Calculated properties

Q: What does LAK on r²SCAN geometries give for an O atom (bonded to 4 In; 3.25 Å from the defect) at interstitial H (charge -1; as a hydroxyl; nearest metals Zn at 2.5 Å, Zn at 2.7 Å, In at 2.8 Å, In at 2.8 Å and In at 2.9 Å) in amorphous ternary oxide containing indium and zinc in a mole ratio of 5 to 1 (remark: such values missed their lab check; a learned potential made the glass; it may ionize in a larger cell; metals trap two of the electrons, and in HSE06 such forms are almost never as stable as charge +1)?
A: The C_Q(¹⁷O) is 2.28 MHz.

Task: estimate the DD-PBE0 on r²SCAN geometries result for an extra Ga atom in densified amorphous SiO2 (charge 0, mean over cells' lowest sites) (remark: not checked against measurements; the glass is a bond-switching model).
Answer: incorporation energy relative to an isolated Ga atom 0.09 eV

Q: What does r²SCAN+rVV10//rev-vdW-DF2 give for the reaction RuCp2* + O* → Ru(cyclo[CCHCHCHCH])(Cp)* + OH* on Ru(0001) precovered with 10.1 O per nm² (slab cell with a surface area of 1.59 nm²) (remark: the same calculation in rev-vdW-DF2 missed its lab check on clean surfaces' barriers; the barrier may be too high, as the path starts above the reactants' lowest state)?
A: The ΔE‡ from the separately adsorbed reactants is 1.47 eV.

Q: What does r2SCAN give for V_Ga near the interface of Al2O3 on Ga-terminated GaAs(001) (3.2 Å deep in GaAs, measured from interface 1 (upper cation-terminated (001) face of GaAs against Al2O3), 4 As neighbours) (remark: one site in one model; one charge is only metastable; includes a wider rearrangement of the stack; the defect moves or rebonds away from this site; not converged with the cell's size; the same calculation in HSE06 missed its lab check)?
A: The (+2/+1) charge transition level above the VBM of GaAs is -0.07 eV and the (+1/0) charge transition level above the VBM of GaAs is 0.87 eV.